First-principles data

At the r2SCAN + T-matrix and Boltzmann transport level, interstitial Fe in AlSb (F-43m) (neutral, 2 unpaired electrons, 1e20 defects/cm³) (remark: this method missed its lab check; leaves out scattering by the defect's spin or reorientation) shows a phonon thermal conductivity at 300 K with mean free paths limited to 20 nm by boundary scattering of 5.14 W/(m K), a phonon thermal conductivity at 300 K with mean free paths limited to 100 nm by boundary scattering of 11.7 W/(m K) and a phonon thermal conductivity at 300 K with mean free paths limited to 1000 nm by boundary scattering of 22.5 W/(m K). According to HSE06 (partly with r2SCAN force constants) + T-matrix and Boltzmann transport, Ce replacing Zn in ZnO (charge +2, no free-carrier scattering, 1e20 defects/cm³) (remark: the same calculation in r2SCAN missed its lab check on dopants that give free carriers; the defect's scattering is probably a little low) has a phonon thermal conductivity normal to the c-axis at 300 K of 24.7 W/(m K) and a lattice thermal conductivity along the c axis at 300 K of 23.9 W/(m K).